Computed values

With r2SCAN meta-GGA, we obtain for the O vacancy next to a C substitutional on Si (V(O)–C(Si)) in α-quartz silica (charge +2, atom: O with 1 C at 1.29 Å and 1 Si at 1.73 Å, 1.3 Å from the defect) a Bader charge of O (ground state) of -1.33 e and a change in the Bader charge of O (from the perfect crystal) of 0.29 e. With r²SCAN on r²SCAN+rVV10 geometries, we obtain for an O atom (bonded to C, and to Al of the surface) of intact adsorbed acetone on pristine (0001) facet of α-phase Al2O3 (surface coverage 0.73 nm⁻²) a Bader charge of O (ground state) of -1.29 e. Calculations on a Te substitutional on O (Te(O)) in monoclinic hafnium oxide [P21/c, no. 14] (charge 0, on the O site with 3 Hf at 2.04 to 2.14 Å, atom: O with 4 Hf at 2.03 to 2.27 Å, 4.4 Å from the defect) with r2SCAN meta-GGA yield a Bader charge of O (ground state) of -1.32 e and a change in the Bader charge of O (from the perfect crystal) of 0.03 e.